Calculated properties

ωB97X-D3(BJ) gives gaseous SiHFCl2⁺ (doublet, cation of: dichlorofluorosilane) a ∠F–Si–H of 116 degrees.